First-principles data

* Hf2Sb2N(0001) surface (space group P-3m1): r²SCAN surface energy 0.07 J/m2
* KPt(10-10) surface (space group P63/mmc): GGA-PBE surface energy 0.24 J/m2